DFT results

At the rev-vdW-DF2 level, Pb<sub>2</sub>Cd<sub>3</sub>S<sub>4</sub>Se (#44) (biaxially strained by +0.75% in the (001) plane) shows a hole effective mass (harmonic mean over directions) of 0.892 m_0.